DFT results

HSE run on 4H-SiC [P6₃mc, hexagonal], complex of boron on the carbon site and magnesium on the silicon site (BC–MgSi), on the quasi-cubic site of C and the quasi-cubic site of Si, net spin 1 μB at charge +2 and 2 μB at charge +1 (remark: it has rearranged away from the named sites; one charge is never the lowest (negative U); the same atoms are lower as another defect; such values missed their lab check) finished: E_rel (q = +2, from the q = +1 geometry) = 0.44 eV, dimensionless Huang–Rhys coupling constant S for the defect relaxing in charge state +2 from its charge +1 geometry = 10, effective phonon energy at charge +2, +2/+1 configuration coordinate = 38 meV, E_rel (q = +1, from the q = +2 geometry) = 0.47 eV, dimensionless Huang–Rhys coupling constant S for the defect relaxing in charge state +1 from its charge +2 geometry = 11, effective phonon energy at charge +1, +2/+1 configuration coordinate = 39 meV
r2SCAN+rVV10 run on clean AlN(10-10), reaction N2H4(g) → NH2* + NH2* (dissociative adsorption; NH2 goes to the Al atom and NH2 to the N atom) at two bonded surface atoms (bare Al and bare N), 1.23 nm² cell finished: ΔZPE‡ (transition state minus adsorbed state) = -0.19 eV, zero-point vibrational energy (ZPVE) correction to the TS energy, relative to the separated reactants = -0.11 eV, ΔZPE_ads before reaction = 0.08 eV